First-principles data

| compound | symmetry | system | theory | remark | result |
|---|---|---|---|---|---|
| TaNbN | Cm | +0.8% uniaxial strain along [100] | DFT (PBE) | - | density of electronic states g(E) within roughly 0.2 eV on either side of the Fermi level 0.376 states/eV per atom; strain energy 0.825 meV atom⁻¹; uniaxial stress (+ tensile, − compressive) 2.610 GPa |
| Rh2CdSn | Fm-3m | at 7.5 GPa | DFT (PBEsol) | - | density of electronic states g(E) within roughly 0.2 eV on either side of the Fermi level 0.586 states/eV per atom; ⟨v_F⟩ 3.900 10⁵ m/s |
| monoclinic Hf1 Si4 Ti3 | Pm, monoclinic | - | PW91 | - | density of electronic states g(E) within roughly 0.2 eV on either side of the Fermi level 0.305 states/eV per atom |
| rock-salt LaS | Fm-3m | at 6 GPa | rSCAN | - | density of electronic states g(E) within roughly 0.2 eV on either side of the Fermi level 0.436 states/eV per atom; ⟨v_F⟩ 9.016 10⁵ m/s |
| tetragonal Au2 P2 Y1 | I4/mmm, tetragonal | - | DFT (PBEsol) | - | density of electronic states g(E) within roughly 0.2 eV on either side of the Fermi level 0.391 states/eV per atom |
| rhombohedral As | R-3m, rhombohedral | - | DFT (PBEsol) | - | density of electronic states g(E) within roughly 0.2 eV on either side of the Fermi level 0.423 states/eV per atom; ⟨v_F⟩ 16.03 10⁵ m/s |
| VPtTe4 | P2/m | at 6 GPa | rev-vdW-DF2 | - | density of electronic states g(E) within roughly 0.2 eV on either side of the Fermi level 0.551 states/eV per atom; spin polarization ratio near the Fermi energy 38.89 %; highest spin magnetic moment among all atomic sites 1.472 Bohr magnetons |
| monoclinic C1 N2 Nb1 V2 | Pm, monoclinic | - | DFT (PBEsol) | - | density of electronic states g(E) within roughly 0.2 eV on either side of the Fermi level 0.243 states/eV per atom |
| hexagonal Ba1 Pt1 Sb1 | P-6m2, hexagonal | - | r2SCAN meta-GGA | - | density of electronic states g(E) within roughly 0.2 eV on either side of the Fermi level 0.620 states/eV per atom |
| cubic perovskite BaMoO3 | Pm-3m | +2% biaxial strain in the (110) plane | TPSS | doubtful: the k-mesh, or the interpolation on it, may be too coarse | density of electronic states g(E) within roughly 0.2 eV on either side of the Fermi level 0.389 states/eV per atom |
| rhombohedral Ag1 Au1 Bi2 Cd2 | R3m, rhombohedral | (0001) biaxial strain, ε = -0.5% | WC | - | density of electronic states g(E) within roughly 0.2 eV on either side of the Fermi level 0.360 states/eV per atom |
| CsCl-type CdAg | - | at the lattice parameters of MgAg | r2SCAN+rVV10 | - | density of electronic states g(E) within roughly 0.2 eV on either side of the Fermi level 0.235 states/eV per atom; ⟨v_F⟩ 15.32 10⁵ m/s; G_VRH 26.62 GPa; Hill-averaged Young's modulus 74.28 GPa; elastic stiffness constant C11 124.0 GPa; elastic stiffness constant C12 114.8 GPa |
| Lu | P63/mmc | - | r2SCAN meta-GGA | - | density of electronic states g(E) within roughly 0.2 eV on either side of the Fermi level 1.662 states/eV per atom; ⟨v_F⟩ 3.009 10⁵ m/s |
| orthorhombic Nb1 O4 W1 | Cmmm, orthorhombic | - | DFT (PBE) | - | density of electronic states g(E) within roughly 0.2 eV on either side of the Fermi level 0.497 states/eV per atom |
| cubic Mn1 O3 Sr1 | Pm-3m, cubic | - | r2SCAN meta-GGA | not the ground state; doubtful | density of electronic states g(E) within roughly 0.2 eV on either side of the Fermi level 0.062 states/eV per atom; spin polarization ratio near the Fermi energy -14.86 % |
| cubic N1 Rh1 Ru3 | Pm-3m, cubic | - | r2SCAN meta-GGA | - | density of electronic states g(E) within roughly 0.2 eV on either side of the Fermi level 0.995 states/eV per atom |